Calculated properties

| Compound | Space group | System | Method | Remark | Surface energy σ [J m⁻²] |
|---|---|---|---|---|---|
| WCo5 | P-62m | (10-10) surface, 11.3 Å film | r2SCAN meta-GGA | doubtful | 2.7 |
| WCo4Al(10-10) surface | P-3m1 | d_slab = 12.0 Å | WC | doubtful: it includes the strain energy of another functional's geometry | 2.8 |
| MgPt2Al(110) surface | P4/mmm | d_slab = 10.2 Å | PET-OMat-S (machine-learned potential) | - | 1.3 |
| Sc6IrAs2(10-10) surface | P-62m | d_slab = 19.0 Å | HSE12s | doubtful: it includes the strain energy of another functional's geometry | 0.8 |